Calculated properties

At the r2SCAN+rVV10 level, the ligand transfer O* + GeF4 → O-GeF3* + F*, which hands F to a top Si atom (originally bonded to 4 O) on amorphous SiO2 with 1.4 free OH per nm² (1.45 nm² cell) (remark: not checked against measurements; a higher saddle may lie on the way; one patch of a glass that a learned potential made; the saddle covers only a later part of the step; the site is in a strained three-membered ring; the surface is metastable, as it has a lower form) shows an activation energy E_a, referenced to the adsorbed state of 0.50 eV, a transition state energy with respect to the separated reactants of -0.18 eV and a largest cumulative energy rise between any state and a later one on the reaction pathway of 0.50 eV.
According to r2SCAN, an H atom (of a hydroxyl; nearest O at 1.037 and 1.49 Å; its O has Zn at 2.06 Å (which has 4 O), In at 2.08 Å (5 O), Zn at 2.14 Å (5 O)) at interstitial H (charge +1; as a hydroxyl; nearest metals In at 2.4 Å, Zn at 2.4 Å, Zn at 2.5 Å, Zn at 2.6 Å and Zn at 2.7 Å) in a-InGaZnO (In:Ga:Zn = 2:1:3) (remark: such values missed their lab check, which had only other elements; a learned potential made the glass) has a C_Q (e²qQ/h) of ²H of 0.122 MHz and a η (EFG) of 0.14.
According to CCSD(T)//ωB97X-D3(BJ), IrHF5 + AlH3 → IrH2F4 + AlH2F (gas-phase ligand exchange) (remark: not checked against measurements; a species has a lower, rearranged form; strong spin-orbit coupling is left out) has a reaction enthalpy ΔH_r (298 K) of -353.7 kJ mol⁻¹.
According to r2SCAN, N on O's site next to interstitial Li in wurtzite ZnO (space group P63mc) (charge 0, Cs symmetry, local vibrational mode: the 6th highest of 6, mostly of atoms other than the defect's N and Li, in a phonon gap) (remark: its lab check passed, but had no case like this) has a harm. freq. of 354 1/cm and a harmonic wavenumber after ¹⁶O → ¹⁸O isotopic substitution of one oxygen atom 1.91 Å from the defect's lithium of 340 1/cm.
At the spin-polarized r2SCAN+rVV10 on geometries relaxed without spin level, a shorted capacitor of tetragonal (P4mm) PbTiO3 (001) on SrO-ended SrRuO3(001) and under Pt(001) (17-cation-plane film with TiO2 terminations, cubic-perovskite SrRuO3 and fcc Pt matched to the film in-plane lattice, sharp interfaces, single domain, P pointing toward the bottom interface) (remark: the same calculation in HSE06 missed its lab check; carriers spilled into the film in r2SCAN+rVV10, so barriers and fields reflect a pinned band edge, not the interface) shows an electron barrier Φ_e at the interface with negative bound polarization charge of 0.69 eV, an electron injection barrier at the electrode to which the polarization points of -0.38 eV, a Φ_p (P pointing away from the interface) of 1.30 eV and a p-type SBH (polarization into the interface) of 2.37 eV.
At the LDA on r2SCAN+rVV10 geometries level, ferroelectric t-PbTiO3(001) (P4mm) between (001)-oriented chromium plates with no voltage across them (16 cation planes thick, ending in TiO2 below and PbO above, bcc Cr strained to fit the film, abrupt single-domain model, polarized toward the top interface) (remark: not checked against measurements; carriers spilled into the film in r2SCAN+rVV10, so barriers and fields reflect a pinned band edge, not the interface) shows a normal component of the electric field within the film (negative if directed against the polarisation) of -1.1 MV/cm.
According to r2SCAN+rVV10, SiH2Cl2 on 1 ML H-capped Ge(110) (one H atop each top Ge) (molecularly adsorbed at 0.74 per nm²) has a shortest nonbonded Si···Ge distance between adsorbate Si and surface Ge of 4.03 Å, a largest change in Si-Cl bond length on adsorption of 0.003 Å and a largest change in Si-H bond length on adsorption of -0.001 Å.
According to r2SCAN, Cu_Si at the Σ9 (221)[1-10] STGB in fluorite-structured CoSi2 (ground-state solute position, one solute per 1.27 nm² of boundary) has a d_min(Cu-Si) at the Cu solute of 2.24 Å, a d_min(Cu-Co) at the Cu solute of 2.29 Å, a Bader charge of the Cu solute of -0.19 e and a Voronoi cell volume of the Cu solute of 14.2 Å^3.
At the r2SCAN level, the carbon-silicon pair (CO–SiHf) in monoclinic HfO2 (space group P21/c) (4-fold Hf-coordinated O site, mean distance 2.20 Å, total magnetic moment 0 μB for q = +2 and 1 μB for q = +1, metastable configuration for q = +2) (remark: it has rearranged away from the named sites; one charge is never the lowest (negative U); the host also self-traps holes; such barriers missed their lab check, and real ones can be far lower) shows a classical h⁺ capture barrier (CCD curve crossing, q_initial = +1) of 0.05 eV and a non-radiative hole-capture barrier by Marcus theory, starting from charge state +1 of 0.04 eV.
At the r2SCAN+rVV10//rev-vdW-DF2 level, solid Hf(C5H15N2Si)3Cl (C5H15N2Si has SMILES CN(C)[N-][Si](C)(C)C) (hypothetical P21/c molecular crystal with 4 formula units in the primitive cell, packing taken from the Zr analog) (remark: the same calculation in rev-vdW-DF2 missed its lab check on differences between like compounds) shows a static energy of sublimation ΔE_sub, phonons and molecular vibrations excluded of 138.6 kJ mol⁻¹ and a sublimation enthalpy at 298 K from the static energy with a −2RT correction of 133.6 kJ mol⁻¹.
According to HSE06//r2SCAN+rVV10, Re/1T-SnS2 monolayer (single adatom) (remark: the same calculation in r2SCAN+rVV10 missed its lab check on barriers; the adatom is metastable, as it's lower once it enters or rearranges the surface; it may sink or react before it hops) has an adatom migration barrier for hopping in the most favorable direction of 1.975 eV.
At the HSE06 on r2SCAN geometries level, an O atom (bonded to 3 Ga; 3.56 Å from the defect) at interstitial H (charge +1; as a hydroxyl; nearest metals Ga at 2.5 Å, Ga at 2.7 Å, Ga at 2.7 Å, In at 2.7 Å and Ga at 3.3 Å) in amorphous indium gallium oxide with an atomic In:Ga ratio of 1:2 (remark: such values missed their lab check; a learned potential made the glass) shows an oxygen-17 quadrupolar coupling C_Q of 6.77 MHz.
According to ωB97M-V/C-PCM//B3LYP-D4, the silicon nitride wet-etch step in which water, aided by NH3, cleaves the Si-N bond of the model cluster Si(NH2)2F-N(SiH3)2 in aqueous solution (associative pathway, 3 additional explicit waters, etchant concentration 1 mol/L) (remark: this method missed its lab check) has a free energy of the product complex with respect to the isolated reactants at 25 °C of -34.6 kJ mol⁻¹.
According to LDA, anatase-phase TiO2 with 1 In substituted for Ti and 1 H inserted interstitially in a cell of 16 formula units (most stable ordering found, relaxed to zero stress, space group Pm, a ≤ b in the parent anatase cell, single domain at 0 K, clamped lattice) (remark: the same calculation in r2SCAN+rVV10 missed its lab check; the cell is polar, so this may be a frozen ferroelectric's response) has an average static permittivity ⟨ε_s⟩ of 49.7, an ε_s along a of 70.9, an ε_b(0) of 52.3 and a static dielectric constant along c of 25.8.
According to HISS + one-dimensional multiphonon theory with HSE06 coupling, Fe on Ga's site next to interstitial N in wurtzite GaN (space group P63mc) (net spin 3 μB at charge +1 and 4 μB at charge 0, in a metastable form at charge +1) (remark: may be a broken-symmetry spin state; the carrier changes its orbital on the way; such values missed their lab check badly, and real capture can be far faster) has a hole capture cross section by direct multiphonon emission at 300 K for the defect in charge state 0 of 9.1e-21 cm².
At the HSE06 level, interstitial Ru in α-Al2O3 (space group R-3c) (charge -1, spin 1/2, about C1 symmetry, nucleus: Al with 4 O at 1.78 to 2.00 Å and 1 Ru at 2.28 Å, 2.28 Å from the atom with the most spin) (remark: this charge is never the stable one) shows an e²qQ/h of ²⁷Al of -10.4 MHz, a quadrupole asymmetry parameter of 0.47, a net unpaired spin inside the atomic Voronoi polyhedron of -0.009 electrons, a net s-electron spin within the atom's projector augmented-wave sphere of -0.002 electrons, a p-projected spin magnetization within the atom's PAW sphere of -0.004 electrons and a d-projected spin magnetization within the atom's PAW sphere of -0.001 electrons.
According to r2SCAN+rVV10, Ge/Ce-codoped Hf0.5Zr0.5O2 in the antipolar Pbca phase, 3.12 cation% Ge and 3.12 cation% Ce (zero stress, one Hf15Zr15GeCeO64 special quasirandom structure (SQS)) has an ECN of Ce of 6.7, a mean bond distance of Ce to its bonded neighbours of 2.255 Å, an ECN of O of 3.4 and a mean bond distance of O to its bonded neighbours of 2.134 Å.
At the r2SCAN on PBEsol geometries level, randomly distributed substitutional Pt on Al sites in Al (space group Fm-3m) (2.9 defects per 100 lattice sites) shows a N(E_F) of 0.36 states/(eV atom).
According to LAK on r2SCAN geometries, a Ga atom (bonded to 4 O at 1.83 to 1.89 Å) (the higher in coupling of 2 such) in amorphous indium gallium oxide with an atomic In:Ga ratio of 1:1 (quenched, defect-free, sample ID 8) (remark: such values missed their lab check; a learned potential made the glass) has a nuclear quadrupole coupling constant C_Q of ⁷¹Ga of -14.2 MHz.
According to HSE06 on r2SCAN geometries, an extra Rh atom in amorphous MgSiO3 (Fermi level at mid-gap) (remark: not checked against measurements; a learned potential made the glass) has a lowest-energy charge state of 1 e.
According to r2SCAN+rVV10, Re4 cluster adsorbed on clean ZrN(100) (most stable three-dimensional or standing geometry) has a smallest Re-Re separation within the cluster of 2.40 Å, a nearest-neighbour distance to surface N of 1.99 Å, a total Bader charge of the cluster of -1.28 e, a Hirshfeld net spin population N↑ − N↓ of the cluster of 3.3 μB and a binding energy of the cluster to the surface, relative to the free cluster in the same frozen geometry (positive if bound) of 11.99 eV.
According to PBEsol, the tetragonal polymorph of HfO2 (P42/nmc) with 6.25% of its cation sites taken by Sr and 12.5% by Ta (zero stress, one Hf26Ta4Sr2O64 special quasirandom structure (SQS)) (remark: not checked against measurements; the tetragonal cell is distorted, and is tetragonal only on average) has a tr(ε_∞)/3 of 5.26.
According to HISS, arsenic at the tellurium position (AsTe) in zinc blende CdTe (space group F-43m) (total magnetic moment 1 μB for q = 0 and 0 μB for q = -1) (remark: one charge is never the lowest (negative U); such values missed their lab check) has an effective phonon energy ħΩ in charge state 0, along the 0/-1 configuration coordinate of 8 meV, a ΔE_rel at q = -1, initial geometry q = 0 of 0.54 eV, a S (q = -1, from the q = 0 geometry) of 32, an effective phonon energy ħΩ in charge state -1, along the 0/-1 configuration coordinate of 16 meV and a full width at half maximum of the emission band at 0 K for electron capture at charge 0 of 0.22 eV.
According to LAK on r2SCAN geometries, a Ga atom (bonded to 4 O; 3.45 Å from the defect) at an O vacancy holding one H (charge +1; as H on metal; the missing O was bonded to 3 Ga; nearest metals Ga at 1.8 Å, Ga at 2.0 Å, Ga at 2.5 Å, Ga at 3.4 Å and In at 3.6 Å) in a-InGaZnO (In:Ga:Zn = 1:4:1) (remark: such values missed their lab check; a learned potential made the glass) has a nuclear quadrupole coupling constant C_Q of ⁷¹Ga of -12.9 MHz.